Simulation summary

monoclinic CaY2Rh9 (C2/m, monoclinic), neutral vacant rhodium site (VRh) (site 1 of 3), 36-atom cell, μi = μi(pure element)
functional: DFT-HSE06
remark: doubtful: it includes the strain energy of another functional's geometry
energy of formation: 2.12 eV

trigonal Sc3Cu4Sn2 (P31m, trigonal), neutral vacant scandium site (VSc), 27-atom cell, μi = μi(pure element)
functional: DFT-HSE06
remark: doubtful: it includes the strain energy of another functional's geometry
energy of formation: 2.54 eV

tetragonal MgPt2In (I4/mmm, tetragonal), neutral platinum on the magnesium site (PtMg), 32-atom cell, μi = μi(pure element)
functional: PET-MAD-S 1.6 (machine-learned potential)
energy of formation: 1.11 eV

tetragonal Cs2NiCl5 (I4mm, tetragonal), neutral vacant chlorine site (VCl) (site 1 of 2), 32-atom cell, μi = μi(pure element)
functional: N12
remark: doubtful: it includes the strain energy of another functional's geometry
energy of formation: 0.35 eV

monoclinic Hg6SeTe5 (P2, monoclinic), neutral selenium on the tellurium site (SeTe) (site 2 of 3), 24-atom cell, μi = μi(pure element)
functional: LAK
remark: doubtful: it includes the strain energy of another functional's geometry
energy of formation: -0.29 eV

tetragonal LaSnSe (I4/mmm, tetragonal), neutral vacant selenium site (VSe), 30-atom cell, μi = μi(pure element)
functional: rev-vdW-DF2
remark: doubtful: it includes the strain energy of another functional's geometry
energy of formation: 3.43 eV

monoclinic Pb7S3SeTe3 (Cm, monoclinic), neutral vacant lead site (VPb) (site 6 of 7), 42-atom cell, μi = μi(pure element)
functional: MACE-MPA-0 (machine-learned potential)
energy of formation: 1.26 eV

rhombohedral Hf2GaC (R-3m, rhombohedral), neutral vacant hafnium site (VHf), 28-atom cell, μi = μi(pure element)
functional: DFT (LDA)
remark: doubtful: it includes the strain energy of another functional's geometry
energy of formation: 5.59 eV

CdHg4As2I4 (P21), neutral Hg vacancy (site 4 of 4), 44-atom cell, from the pure elements
functional: PET-MAD-S 1.6+D3(BJ) (machine-learned potential)
energy of formation: 1.60 eV

monoclinic Pb8S5Se3 (Pm, monoclinic), neutral lead on the sulfur site (PbS) (site 1 of 5), 32-atom cell, μi = μi(pure element)
functional: DFT (LDA)
remark: doubtful: it includes the strain energy of another functional's geometry
energy of formation: 3.03 eV

orthorhombic CsVSe3 (C222_1, orthorhombic), neutral vanadium interstitial, 40-atom cell, μi = μi(pure element)
functional: DFT-r2SCAN
energy of formation: -1.46 eV

CdSe (R3m), neutral Se vacancy (site 1 of 3), 24-atom cell, Se-rich
functional: DFT-PBEsol
energy of formation: 2.77 eV

trigonal Zr2N (P-3m1, trigonal), neutral vacant zirconium site (VZr), 27-atom host supercell, N-rich regime
functional: DFT-HSE06
remark: doubtful: it includes the strain energy of another functional's geometry
energy of formation: 1.91 eV

trigonal Mg2HgZn5S8 (P3m1, trigonal), neutral vacant zinc site (VZn) (site 3 of 5), 64-atom cell, μi = μi(pure element)
functional: vdW-DF
remark: doubtful: it includes the strain energy of another functional's geometry
energy of formation: 4.08 eV

WSTe, neutral tungsten on the tellurium site (WTe) in a sheet, 48-atom cell, μi = μi(pure element)
functional: DFT-r2SCAN
energy of formation: 4.96 eV

orthorhombic lutetium(III) telluride (Fddd, orthorhombic), neutral vacant lutetium site (VLu) (site 1 of 2), 40-atom host supercell, Te-rich regime
functional: r2SCAN+D3(BJ)
remark: doubtful: it includes the strain energy of another functional's geometry
energy of formation: 2.48 eV